DFT results

crystal & space group & system & method & remark & thin-film resistivity at 295 K and 5 nm thickness [μΩ·cm] & thin-film resistivity at 295 K and 10 nm thickness [μΩ·cm] & thin-film resistivity at 295 K and 20 nm thickness [μΩ·cm] \\
\hline
In$_4$NiCa & Cmcm, no. 63 & (100)-oriented single crystal, current direction [001], completely diffuse boundary scattering at the surfaces & r2SCAN + a Boltzmann size-effect model & not checked against measurements; its bulk resistivity comes from a calculation that missed its lab check & 35.6 & 25.9 & 20.5 \\
CoYGe$_2$ & Cmcm, no. 63 & (101)-oriented single crystal, current direction [10-1], completely diffuse boundary scattering at the surfaces & r2SCAN + a Boltzmann size-effect model & not checked against measurements; its bulk resistivity comes from a calculation that missed its lab check & 26.2 & 20.8 & 18.1 \\